Crystal  System  Functional  Remark  Result
hydroxylated (101) face of α-cristobalite (SiO₂) bearing 4.9 Q³ silanols per nm²  etch step (*O)3Si(CF3) + HCl(g) → (*O)3SiCl + CHF3(g) (HCl replacing CF3), 1.63 nm² slab model  HSE06-D3(BJ)//r2SCAN+rVV10 with a CCSD(T) cluster correction  r2SCAN+rVV10 missed its lab check on barriers  activation barrier (from the adsorbed state) 2.95 eV; transition-state energy (relative to the separated reactants) 2.67 eV; reverse barrier (from the adsorbed products) 4.36 eV
hydroxylated monoclinic ZrO₂(1̄11) with 4.5 bridging OH/nm²  reaction OH* + EtSH → SEt* + H2O (surface group's replacement), lateral cell area of 1.33 nm²  r2SCAN+rVV10  not checked against measurements; no saddle was found; the barrier from the intact adsorbed state is unknown; the product isn't quite the equation's  activation barrier (from the start of the path) 0.00 eV; overall barrier (largest rise from any state to a later one, desorption included) 1.09 eV
germanium (100) surface, 2×1 dimer reconstruction, with one hydrogen atom on each dimer atom  reaction PH3 → PH2* + H*, slab cell with a surface area of 1.28 nm²  HSE06-D3(BJ)//r2SCAN+rVV10  r2SCAN+rVV10 missed its lab check on barriers  activation barrier (from the adsorbed state) 1.38 eV; transition-state energy (relative to the separated reactants) 1.05 eV
otherwise H-covered Si(110)  reaction Cl* + H* → HCl(g) (recombinative desorption) at two top atoms that surface each other across a trough (Si-Cl and Ge-H), 1.25 nm² cell  r2SCAN+rVV10  this method missed its lab check on barriers  activation barrier 2.68 eV; reverse barrier (from the adsorbed products) 0.06 eV; overall barrier (largest rise from any state to a later one, desorption included) 2.84 eV
Si(111) surface with each topmost Si atom bonded to one H atom  etch step (*Si)Si(OH)3 → *Si(OH) + Si(OH)2(g) (Si(OH)2 leaving), 1.15 nm² slab model  r2SCAN+rVV10  this method missed its lab check on barriers; a lower path may exist; the products lie above the transition state; the saddle covers only part of the step  activation barrier 1.92 eV; overall barrier (largest rise from any state to a later one, desorption included) 2.30 eV
clean tungsten (110) surface  reaction BCl3 → BCl2* + Cl* (dissociative adsorption), lateral cell area of 1.13 nm²  r2SCAN+rVV10  this method missed its lab check on barriers  activation barrier (from the adsorbed state) 0.12 eV; transition-state energy (relative to the separated reactants) -2.23 eV; reverse barrier 1.03 eV
fluorinated (111) surface of cubic bixbyite In₂O₃, 3.4 F atoms/nm²  ligand transfer F* + SiHCl(CH3)2 → H* + SiFCl(CH3)2, which hands H to a top In atom (originally bonded to 3 O and 3 F), A = 1.78 nm² per surface cell  HSE06-D3(BJ)//r2SCAN+rVV10  r2SCAN+rVV10 missed its lab check on barriers  activation barrier (from the adsorbed state) 0.89 eV; transition-state energy (relative to the separated reactants) 0.31 eV; reverse barrier (from the adsorbed products) 0.92 eV; overall barrier (largest rise from any state to a later one, desorption included) 0.89 eV
NH₂/NH-terminated β-Si₃N₄(101̄0) (4.5 NH₂/nm², 4.5 NH/nm²)  etch step (*N)3Si(NH2) + HF(g) → (*N)3SiF + NH3(g) (HF replacing NH2, with a neighbouring group of the surface as the proton's relay), 1.32 nm² slab model  r2SCAN+rVV10  this method missed its lab check on barriers; a higher saddle may lie on the way; the saddle covers only part of the step  activation barrier (from the adsorbed state) 0.64 eV; transition-state energy (relative to the separated reactants) -0.26 eV; reverse barrier (from the adsorbed products) 1.26 eV
otherwise H-covered 4H-SiC(000-1)  reaction Cl* + H* → HCl(g) (recombinative desorption) at two neighbouring top atoms (C-Cl and C-H), 0.98 nm² cell  rev-vdW-DF2//r2SCAN+rVV10  r2SCAN+rVV10 missed its lab check on barriers; its electronic state is in doubt; the saddle may be that of another motion  activation barrier 3.47 eV; reverse barrier (from an intermediate) 0.01 eV
clean (0001) surface of cobalt  reaction C4H9S* → C4H9* + S* at a full inhibitor layer of butanethiol (bound by BuSH → C4H9S* + ½ H2; 6.1 per nm²), slab cell with a surface area of 1.47 nm²  optB88-vdW//r2SCAN+rVV10  r2SCAN+rVV10 missed its lab check on layers' densities and losses; other bonds change too  activation barrier 0.90 eV
Cu₂O(100) with 5.6 bridging OH per 100 Å² (model for the native oxide on copper)  reaction OH* + H2 → H* + H2O, slab cell with a surface area of 1.43 nm²  HSE06-D3(BJ)//r2SCAN+rVV10  r2SCAN+rVV10 missed its lab check on barriers  activation barrier (from the adsorbed state) 1.07 eV; transition-state energy (relative to the separated reactants) 0.97 eV
(001) surface of CuCl₂  ligand transfer Cl* + Zn(C2H5)2 → C2H5* + ZnCl(C2H5), which hands C2H5 to a top Cu atom (originally bonded to 4 Cl), A = 1.67 nm² per surface cell  rev-vdW-DF2//r2SCAN+rVV10  r2SCAN+rVV10 missed its lab check on barriers; a barrierless path may exist; a higher saddle may lie on the way; a lower magnetic state may exist; a spin crossing wasn't calculated; its electronic state is in doubt  activation barrier (from the adsorbed state) 1.09 eV; transition-state energy (relative to the separated reactants) -0.07 eV; reverse barrier (from the adsorbed products) 1.07 eV
β-ZrF4(-111)  ligand transfer F* + HCl → Cl* + HF, which hands Cl to a top Zr atom (originally bonded to 6 F), 1.80 nm² cell  HSE06-D3(BJ)//r2SCAN+rVV10  r2SCAN+rVV10 missed its lab check on barriers  activation barrier (from the adsorbed state) 0.60 eV; transition-state energy (relative to the separated reactants) 0.21 eV; reverse barrier (from the adsorbed products) 0.17 eV; overall barrier (largest rise from any state to a later one, desorption included) 0.60 eV
clean (111) surface of copper  reaction AlMe2(OiPr) → AlMe(OiPr)* + Me* (AlMe2(OiPr) = isopropoxodimethylaluminium), slab cell with a surface area of 0.88 nm²  rev-vdW-DF2//r2SCAN+rVV10  r2SCAN+rVV10 missed its lab check on barriers  activation barrier (from the adsorbed state) 0.40 eV; transition-state energy (relative to the separated reactants) -0.74 eV
H-covered GaN(0001) surface  reaction H* + H* → H2(g) (recombinative desorption) at two neighbouring top atoms (Al-H and Ga-H), H-covered to 0.75 monolayer, 1.05 nm² periodic surface cell  rev-vdW-DF2//r2SCAN+rVV10  r2SCAN+rVV10 missed its lab check on barriers  activation barrier 1.77 eV; reverse barrier (from the adsorbed products) 0.02 eV; overall barrier (largest rise from any state to a later one, desorption included) 1.98 eV
pristine TiN(100)  reaction IMe → C5H7N2* + H* (by C-H scission, with the H going to the surface's N; IMe = 1,3-dimethylimidazol-2-ylidene), slab cell with a surface area of 1.16 nm²  RPBE//r2SCAN+rVV10  r2SCAN+rVV10 missed its lab check on barriers  activation barrier (from the adsorbed state) 1.09 eV; transition-state energy (relative to the separated reactants) 0.88 eV